Computed values

Calculations on an O atom (bonded to 2 In and 1 Ga; 3.24 Å from the defect) at an O vacancy (charge 0; the missing O was bonded to 2 In and 1 Zn; nearest metals In at 2.1 Å, In at 2.2 Å, Zn at 2.5 Å, Zn at 2.8 Å and Zn at 3.6 Å) in low-density amorphous InGaZnO4 (4.75 g/cm³) with r2SCAN meta-GGA (remark: not checked against measurements; a learned potential made the glass; with the core hole its sign may differ) yield an initial-state oxygen 1s core-electron binding energy minus its mean value in the film without defects of 0.08 eV and an O 1s binding energy shift without final-state effects, relative to the same atom in the absence of the defect of -0.38 eV.